At the r2SCAN meta-GGA level, monoclinic Mg8Cu2Ag (#12) shows an imaginary part of the interband dielectric function at 3 eV of 4.6 and an imaginary part of the interband dielectric function at 5 eV of 1.5.
According to r2SCAN meta-GGA, orthorhombic La2AgN (#63) (remark: metallic, and in good metals electrons carry most of the heat) has a bulk-to-shear modulus ratio of 2.34, a longitudinal speed of sound of 3.95 km/s, a shear-wave speed cs of 2.06 km/s, a mean sound speed of 2.31 km/s, a θD of 242 K and a lower limit of lattice thermal conductivity of 0.56 W/m-K.
At the r2SCAN+rVV10 level, Rb2ZrTe3 (C2/c) shows an average Rb Bader charge of 0.80 e, an average Zr Bader charge of 1.76 e and an average Te Bader charge of -1.12 e.
According to r2SCAN meta-GGA, tetragonal Ba2TcO4 (#139) has an energy above the hull (EAH) of 0.0 meV/atom, a cohesive energy (E_coh) of 5.67 eV atom⁻¹ and a calculated density of 6.67 g cm⁻³.
At the r2SCAN meta-GGA level, Ba6PdPtAu (P-31c) shows a mean atomic volume of 45.6 Å3/atom.
At the r2SCAN meta-GGA level, tetragonal ordered IrGa0.2Al0.8 (#123) shows a bare plasma frequency ωpl of 3.92 eV, an RMS Fermi velocity of 6.33 ×10⁵ m/s, a ρ0λ product of 24.8 ×10⁻¹⁶ Ω m², a ħω_p,min of 3.83 eV, a Drude plasma energy (maximum over directions) of 4.09 eV and a product of bulk resistivity and mean free path (ρ0λ) along the optimal axis of 24.7 ×10⁻¹⁶ Ω m².
At the r2SCAN meta-GGA level, TiAgZn2 (P4/mmm) shows a Ti 3d electron count per atom (filled states) of 3.2, a DOS-weighted average of E − EF over occupied Ti 3d states of -1.53 eV, an Ag 4d electron count per atom (filled states) of 9.9, a DOS-weighted average of E − EF over occupied Ag 4d states of -5.22 eV, a Zn 3d electron count per atom (filled states) of 10 and a DOS-weighted average of E − EF over occupied Zn 3d states of -7.48 eV.
At the r2SCAN meta-GGA level, tetragonal Ni5CuAl2 (#139) shows a Fermi-level density of states of 0.49 per eV per atom.
At the r2SCAN meta-GGA level, tetragonal Y5Si2Bi (#140) shows an Y 4d contribution to N(EF) in states per eV per Y atom of 0.91, a Si 3p contribution to N(EF) in states per eV per Si atom of 0.18, a Bi 6s contribution to N(EF) in states per eV per Bi atom of 0.008 and a Bi 6p contribution to N(EF) in states per eV per Bi atom of 0.070.
According to r2SCAN+U+rVV10 shifted to the HSE06 gap, trigonal Mn2PdI6 (#162) has a calculated absorption edge offset above Eg of 0.06 eV, a direct absorption onset at α = 10 μm⁻¹ of 1.72 eV, an α_direct at λ = 589 nm of 1.1 per μm and a η_max of an ideal 0.5 μm thick solar cell (direct transitions only) of 25.0 %.
At the r2SCAN+rVV10 level, Ba2FePaS5 (Cmc21) shows an average Bader volume of Ba of 25.7 Å^3, an average Bader volume of Fe of 13.0 Å^3, an average Bader volume of Pa of 19.3 Å^3 and an average Bader volume of S of 29.1 Å^3.
According to r2SCAN meta-GGA, monoclinic Sr3Ir2Ge4 (#12) has an avg. Im ε_inter for λ from 800 to 2500 nm of 22.